First-principles data

compound; symmetry; method; VB1–VB2 splitting [eV]
SbOCl; C2/m; r2SCAN+rVV10; 1.15